Computed values

We ran BEEF-vdW on Ga2ZnGeO6 in P-3m1 and found that its lowest zone-centre optic mode frequency (negative when imaginary) is 46.64 cm-1.